Computed values

yttrium monotelluride in P4/nmm, constrained to the ScTe lattice by PBEsol → bulk resistivity at room temperature 18 μΩ·cm
TiPdCu in I4mm by WC → DOS within ~0.2 eV of E$_{F}$ 0.627 states/eV per atom, average electron speed at the Fermi level 2.824 10⁵ m/s
InGaSe2I2 in Cm by LDA → hole conductivity effective mass (directional harmonic mean) 0.475 m_e
GeMoTe3 in R-3 by rVV10 → magnetic moment per atom 0.5 Bohr magnetons per atom
Ag1 Al3 Ti1 in P3m1 by HSE06 → average volume per atom 18 Å3/atom
Co1 Cu5 in P4/mmm, under uniaxial strain of +1.5% in the [001] direction by PBEsol → average volume per atom 11 Å3/atom
Cd2 S1 Se3 Zn2 in Amm2 by PET-MAD-S 1.6 (machine-learned potential) → Voigt–Reuss–Hill shear modulus 21.57 GPa, Hill-averaged Young's modulus 57.44 GPa, maximum zone-centre vibrational frequency of the computational cell 268.2 cm-1, isotropic Poisson ratio (VRH) 0.331, polycrystalline longitudinal sound velocity 4.042 km s⁻¹, v$_{t}$ (polycrystal) 2.030 km s⁻¹
Fe1 Mn2 Sn1 in F$\bar{4}$3m by r2SCAN (remark: doubtful: the result may have an error that comes from the set-up or the analysis; without LO-TO splitting) → highest optical phonon frequency at Γ 171 cm-1
ZnYScAl in F-43m by SevenNet-0 (machine-learned potential) → average volume per atom 21 Å3/atom
Hf1 Nb2 O8 Sr1 in C2/m by PBEsol → Voigt–Reuss–Hill shear modulus 26.62 GPa, Hill-averaged Young's modulus 67.50 GPa, maximum zone-centre vibrational frequency of the computational cell 905.9 cm-1, isotropic Poisson ratio (VRH) 0.268, polycrystalline longitudinal sound velocity 4.168 km s⁻¹, v$_{t}$ (polycrystal) 2.346 km s⁻¹
Cl6 Li1 Rb1 Sn1 in P312, biaxially strained by -0.8% in the (0001) plane by r2SCAN → energy relative to the unstrained structure 0.337 meV atom⁻¹, average of the two in-plane principal stresses (tension taken as positive) -0.231 GPa
Al2 Ga1 In3 P6 in Pmm2 by mBEEF → hole conductivity effective mass (directional harmonic mean) 0.271 m_e